Calculations on cubic ScCu4Zn (space group F-43m) with HSE06 yield a Hill-averaged Poisson ratio of 0.307, a longitudinal acoustic velocity (polycrystalline average) of 4.943 km s⁻¹, a polycrystalline shear wave velocity of 2.610 km s⁻¹ and a Debye temperature from elastic constants of 360.3 K.

With HISS, we obtain for tetragonal LaRu2SiAs (space group I4mm) (biaxially strained by +0.5% in the (001) plane) a computed energy gap of 0.00 eV.

Calculations on Mg3Hg3Se2S4 (space group Cm) with OFR2 (remark: doubtful: it includes the strain energy of another functional's geometry) yield a formation energy of -0.80 eV per atom.

Calculations on CsRbS (space group P42/mmc) with PBEsol yield a volume of 40.4 Å3/atom.

Calculations on Ti4VIr3 (space group I4/mmm) with HISS yield a density of states within about 0.2 eV of the Fermi energy of 0.158 states/eV per atom.

Experimentally, BS (R-3m) has an optical gap of 3.1 eV (rhombohedral (r-BS), powder, absorption onset at 400 nm, p-type, UV-vis absorption). With rev-vdW-DF2, we obtain for r-boron monosulfide a computed energy gap of 1.95 eV.

Calculations on B2 RhIn (biaxially strained by -1.6% in the (110) plane) with HISS yield a computed energy gap of 0.00 eV.

Calculations on monoclinic FrAu2CuSe2 (space group C2/m) with r²SCAN+D3(BJ) (remark: doubtful: it includes the strain energy of another functional's geometry) yield a formation energy of -0.45 eV per atom.

Calculations on rhombohedral Pb4ZnSSe4 (space group R3m) with MACE-MPA-0 (machine-learned potential) (remark: without LO-TO splitting) yield a maximum zone-center phonon frequency (no LO-TO splitting) of 213 cm⁻¹.

Calculations on hexagonal Sc2PBi (space group P63/mmc) (biaxially strained by +0.5% in the (11-20) plane) with HSE06 yield a lowest optical phonon frequency at Γ (imaginary shown as negative) of 59.30 cm⁻¹.

Calculations on rhombohedral Na2InRhCl6 (space group R3) with HSE06 yield a total magnetic moment per atom of 0.20 μB/atom.

With LDA, we obtain for Mo3Ru2Ni (space group P-6m2) (remark: doubtful: it includes the strain energy of another functional's geometry) a formation energy of 0.10 eV per atom.